Simulation summary

We ran HSE06 on Al on the Si site (AlSi) (next to 2 Nb, 9 Si and 3 W) in Nb2WSi6 [C222, #21] (16.7% Al substitution) and found that its density of states within about 0.4 eV of the Fermi level is 0.255 states/eV per atom. When neutral Pd on the Ni site (PdNi) in ScPdNi4 [F-43m, #216] (24-site supercell) is calculated with HSE06, the density of states within about 0.4 eV of the Fermi level is 0.642 states/eV per atom. We ran HSE06 on a neutral Zr vacancy (next to 5 Te and 8 Zr) in Zr2Te [C2/m] (36-atom cell) and found that its density of states within about 0.4 eV of the Fermi level is 0.526 states/eV per atom. We ran HSE06 on Ag on the Pd site (AgPd) in TiPt9Pd2 [P4/mmm, #123] (1 of 4 replaced) and found that its density of states within about 0.4 eV of the Fermi level is 0.728 states/eV per atom. When a neutral Sc vacancy (14-fold site) in Sc3Ir2Cu [Cmmm] (24-atom cell) is calculated with r²SCAN, the density of states within about 0.4 eV of the Fermi level is 0.476 states/eV per atom. When MoReSn2S8 [P-6m2] is calculated with r²SCAN+rVV10, the density of states within about 0.4 eV of the Fermi level is 0.223 states/eV per atom. When a neutral Pt-site vacancy (VPt) (site 3 of 4) in Pt4S2Se5Te [P3m1, #156] (36-site supercell) is calculated with MGGAC, the density of states within about 0.4 eV of the Fermi level is 0.300 states/eV per atom. We ran r²SCAN on Sr2AgGa3Al4 [P-4m2] (remark: doubtful) and found that its density of states within about 0.4 eV of the Fermi level is 0.239 states/eV per atom. We ran PBEsol on neutral Si on the Co site (SiCo) (next to 1 Al and 7 Si) in Co3AlSi5 [P-1, #2] (36-site supercell) and found that its density of states within about 0.4 eV of the Fermi level is 0.356 states/eV per atom. We ran HSE12s on a neutral Al interstitial (Al(i)) in CuAlGe [F-43m, #216] (24-site supercell) and found that its density of states within about 0.4 eV of the Fermi level is 0.242 states/eV per atom. We ran r²SCAN on Y2PtSi3 [P6/mmm, #191] and found that its density of states within about 0.4 eV of the Fermi level is 0.311 states/eV per atom. When Lu on the Sc site (LuSc) in Sc2HfRh9 [P4/mmm, #123] (1 of 8 replaced) is calculated with r²SCAN+SOC, the density of states within about 0.4 eV of the Fermi level is 0.865 states/eV per atom. When InB3P2As2 [Amm2] is calculated with HSE06 (remark: doubtful: the average over energy may be far from the value at the Fermi level itself, and can even change the other way), the density of states within about 0.4 eV of the Fermi level is 0.011 states/eV per atom. When In substituting for Zr in ZrMo2SiC4 [P3m1] (1 in 4) is calculated with HSE06, the density of states within about 0.4 eV of the Fermi level is 0.278 states/eV per atom. We ran LDA on a neutral Ga-on-Mg antisite in Ba2Mg2Ga [C2/c] (40-atom cell) and found that its density of states within about 0.4 eV of the Fermi level is 0.726 states/eV per atom. When Pt on the Rh site (PtRh) in Hf3Rh2In3 [P-62m, #189] (1 of 6 replaced) is calculated with HSE06 (remark: doubtful), the density of states within about 0.4 eV of the Fermi level is 0.365 states/eV per atom. We ran HSE06 on neutral Ge on the Pd site (GePd) in YPdZnGe2 [I-4m2, #119] (25-site supercell) and found that its density of states within about 0.4 eV of the Fermi level is 0.278 states/eV per atom. When a neutral Ni-site vacancy (VNi) (site 4 of 4) in Cr2Ni9Sn [P4/mmm, #123] (48-site supercell) is calculated with PBEsol, the density of states within about 0.4 eV of the Fermi level is 1.115 states/eV per atom, the spin polarisation near the Fermi level is 50.99 %, the net spin moment of the cell is 16.04 μB and the largest spin moment on one atom is 2.075 μB. We ran LDA on a neutral Al-site vacancy (VAl) (3-fold site) in Ba4CaAl5Sn [P-6m2, #187] (33-site supercell) (remark: doubtful: the average over energy may be far from the value at the Fermi level itself, and can even change the other way) and found that its density of states within about 0.4 eV of the Fermi level is 0.443 states/eV per atom. We ran PBEsol on a neutral H interstitial in HfNiAl5 [P4/mmm] (28-atom cell) and found that its density of states within about 0.4 eV of the Fermi level is 0.341 states/eV per atom. When a neutral S interstitial in TaNbMo2S8 [Pmm2] (24-atom cell) is calculated with LDA, the density of states within about 0.4 eV of the Fermi level is 0.229 states/eV per atom. We ran r²SCAN on a neutral Y vacancy (site 1 of 2) in Y3Cu4Si2 [C2/m] (27-atom cell) and found that its density of states within about 0.4 eV of the Fermi level is 0.445 states/eV per atom. We ran r²SCAN on a neutral Au-site vacancy (VAu) (13-fold site) in MgAu8Al2 [P-1, #2] (33-site supercell) and found that its density of states within about 0.4 eV of the Fermi level is 0.249 states/eV per atom. We ran r²SCAN on Ba4Ru4As3P [I4mm, #107] and found that its density of states within about 0.4 eV of the Fermi level is 0.598 states/eV per atom, its shear modulus (Hill average) is 18.82 GPa, its Young's modulus (Hill average) is 47.66 GPa, its energy of mixing from BaRuP and BaRuAs in the P4/nmm structure is 0.591 meV/atom and its Poisson's ratio (Hill average) is 0.266.